- wurtzite AlN [P63mc], C on Al's site: DD-RSH-CAM (remark: a charge may not be stable; this method missed its lab check on levels) full width at half maximum of the emission band at room temperature for hole capture at charge 0 0.82 eV
- alpha-aluminum(III) oxide [R-3c], interstitial Cu: DD-RSH-CAM (remark: a lower state may be missing; the carriers may be the host's own; this method missed its lab check on levels) photoluminescence linewidth at room temperature for recombination of a conduction-band electron with the defect in charge state +2 0.92 eV
- zirconium(IV) oxide [P4_2/nmc], interstitial Cu: DD-RSH-CAM (remark: a lower state may be missing; this method missed its lab check on levels) full width at half maximum of the emission band at room temperature for hole capture at charge +1 0.75 eV
- 4H-carborundum [P6_3mc], substitutional O impurity at the C site, lattice site of multiplicity 2 and Wyckoff letter b, bonded to 4 Si, bond lengths averaging 1.88 Å: HSE full width at half maximum of the emission band at room temperature for hole capture at charge +1 0.48 eV